Simulation summary

crystal & case & method & remark & infrared intensity (per cell, field normal to the surface) [km/mol] \\
\hline
NH2/H-terminated Si(100)-(2×1) (one of each per dimer, all NH2 on the same side of the dimer row) & band of the antisymmetric N-H stretch of NH2 bonded to Si (one mode per cell) at the reacting site after the step N-H* + SiMe3(NMe2) → N-SiMe3* + HNMe2, A_cell = 1.2 nm² & PBEsol & not checked against measurements; the product may have lower forms & 1.9 \\